First-principles data

* H2MnOCl2 (Pnma), (100) facet, 13.3 Å film: HSE06 hybrid DFT surface energy 0.17 J/m2